AgCuPdO2 [P2, monoclinic] by DFT (r2SCAN) => ρ 8.03 g/cm^3, energy relative to competing phases 123 meV per atom, cohesive energy E_c 3.76 eV/atom, total DOS at the Fermi energy 0.35 per eV per atom
LiSc2O2N [P-3m1, trigonal] by r2SCAN+rVV10 => cell volume per atom 10.5 Å³ per atom
HgFeO3 [R-3c, rhombohedral] by DFT (r2SCAN) => ΔE_f -0.90 eV/atom
CaZr5C3 [P4/mmm, tetragonal] by DFT (r2SCAN) => ρ 5.51 g/cm^3, energy relative to competing phases 310 meV per atom, cohesive energy E_c 6.36 eV/atom, total DOS at the Fermi energy 0.65 per eV per atom
Ti5Fe8Ge3 [Pm-3m] by DFT (r2SCAN) => magnetization M 0.00 μB per atom
Zr6RuO [P-1] by r2SCAN+DMFT at 600 K with a fixed double counting, paramagnetic => DMFT bandgap E_g in the PM phase 0.0 eV, DMFT quasiparticle mass enhancement m*/m_b 1.01, γ per formula unit (DMFT) 9.3 mJ/(mol K²), equal-time local moment from DMFT 1.47 Bohr magnetons, long-time local moment from DMFT 0.03 Bohr magnetons
W2RuC [P63/mmc, hexagonal] by DFT (r2SCAN) => magnetization M 0.00 μB per atom
Li4Ca2MgSi2N6(20-1) surface [C2/m, monoclinic] by DFT (r2SCAN) => surface energy per unit area 0.84 J m-2
Li5Mn7O16 [P2/m, monoclinic], double counting: following, bands: pbesol, kelvin: 600 by PBEsol+DMFT at 600 K => magnetic-ion PDOS normalized to the total DOS at the poorer DMFT gap edge (0 when the gap is absent or determined by a wide band) 8 %
BeGa2GeN4 [Pc, monoclinic] by DFT (r2SCAN) => ΔE_f -0.68 eV/atom
SrYPd2Bi3 [P21/m, monoclinic] by DFT (r2SCAN) => ρ 8.79 g/cm^3, energy relative to competing phases 34 meV per atom, cohesive energy E_c 3.79 eV/atom, total DOS at the Fermi energy 0.29 per eV per atom
SiAs2S5 [P-1, triclinic] by r2SCAN+rVV10 => calculated VBM–CBM gap 2.17 eV